According to PBEsol, the K2NiF4-type Ba2ZrO4 (100) surface (6.3 Å thick) has an electron affinity of 1.3 eV.